Calculated properties

| crystal | case | functional | remark | initial-state Zn 1s binding-energy shift (relative to its element's mean in the defect-free film) [eV] | initial-state Zn 1s binding-energy shift (relative to the same atom without the defect) [eV] |
|---|---|---|---|---|---|
| a-InGaZnO<sub>4</sub> (low density, 5.53 g/cc) | Zn atom (bonded to 4 O; 3.50 Å from the defect) at an O vacancy (charge +2; the missing O was bonded to 3 Ga and 1 Zn; nearest metals Ga at 2.1 Å, Zn at 2.3 Å, Ga at 2.4 Å, Ga at 2.4 Å and Ga at 3.1 Å) | r²SCAN | not checked against measurements; a learned potential made the glass; without the cell's charged background, about 0.2 eV higher per unit of positive charge; with the core hole its sign may differ | 0.44 | 0.26 |
| amorphous In-Ga-Zn oxide (In:Ga:Zn = 1:1:4) | Zn atom (bonded to 4 O; 3.65 Å from the defect) at interstitial H (charge -1; as H on metal; nearest metals In at 1.8 Å, In at 2.0 Å, Zn at 3.0 Å, Zn at 3.0 Å and Zn at 3.2 Å) | r²SCAN | not checked against measurements; a learned potential made the glass; usually not the lowest form at this charge; includes a lasting rearrangement of the glass; without the cell's charged background, about 0.2 eV higher per unit of positive charge; with the core hole its sign may differ | 0.56 | 0.01 |
| amorphous In-Ga-Zn oxide (In:Ga:Zn = 1:3:2) | Zn atom (bonded to 4 O; 3.51 Å from the defect) at interstitial H (charge -1; as H on metal; nearest metals Ga at 1.5 Å, Zn at 2.5 Å, In at 2.5 Å, Ga at 3.0 Å and Zn at 3.4 Å) | r²SCAN | not checked against measurements; a learned potential made the glass; usually not the lowest form at this charge; without the cell's charged background, about 0.2 eV higher per unit of positive charge; with the core hole its sign may differ | -0.23 | 0.00 |
| amorphous In-Zn-O with In:Zn = 1:3 | Zn atom (bonded to 5 O; 2.63 Å from the defect) at interstitial H (charge -1; as H on metal; nearest metals Zn at 1.6 Å, Zn at 1.8 Å, In at 2.2 Å, Zn at 2.6 Å and Zn at 3.4 Å) | r²SCAN | not checked against measurements; a learned potential made the glass; usually not the lowest form at this charge; includes a lasting rearrangement of the glass; without the cell's charged background, about 0.2 eV higher per unit of positive charge; with the core hole its sign may differ | 0.01 | 0.00 |
| amorphous In-Zn-O with In:Zn = 1:2 | Zn atom (neighbours O at 2.04, 2.07, 2.23, 2.29 and 2.39 Å; H at 1.71 Å; nearest metal Zn at 2.74 Å; 1.71 Å from the defect) at an O vacancy holding two H (charge 0; as two H on metals; the missing O was bonded to 2 In and 2 Zn; nearest metals Zn at 1.9 Å, In at 2.1 Å, In at 2.2 Å, Zn at 3.0 Å and Zn at 3.3 Å) | r²SCAN | not checked against measurements; a learned potential made the glass; with the core hole its sign may differ | -0.12 | -0.09 |
| amorphous oxide with a metal composition of In:Ga:Zn = 5:1:3 | Zn atom (bonded to 3 O; to 4 O without the defect; 2.56 Å from the defect) at an O vacancy (charge +2; the missing O was bonded to 3 In and 1 Zn; nearest metals In at 2.3 Å, In at 2.3 Å, Zn at 2.6 Å, In at 2.6 Å and In at 3.7 Å) | r²SCAN | not checked against measurements; a learned potential made the glass; without the cell's charged background, about 0.2 eV higher per unit of positive charge; with the core hole its sign may differ | 1.04 | 0.45 |
| amorphous Ga-Zn-O with Ga:Zn = 1:2 | Zn atom (neighbours O at 1.88, 1.89 and 1.93 Å; nearest metal Ga at 2.91 Å; 2.44 Å from the defect) at interstitial H (charge +1; as a hydroxyl; nearest metals Ga at 2.4 Å, Zn at 2.4 Å, Zn at 2.4 Å, Zn at 2.7 Å and Zn at 2.9 Å) | r²SCAN | not checked against measurements; a learned potential made the glass; includes a lasting rearrangement of the glass; without the cell's charged background, about 0.2 eV higher per unit of positive charge; with the core hole its sign may differ | 1.21 | 1.01 |
| amorphous In-Zn-O with In:Zn = 1:5 | Zn atom (bonded to 4 O; 2.36 Å from the defect) at interstitial H (charge -1; as H on metal; nearest metals Zn at 1.6 Å, Zn at 1.9 Å, Zn at 2.4 Å, Zn at 2.4 Å and Zn at 2.9 Å) | r²SCAN | not checked against measurements; a learned potential made the glass; usually not the lowest form at this charge; without the cell's charged background, about 0.2 eV higher per unit of positive charge; with the core hole its sign may differ | 0.16 | 0.20 |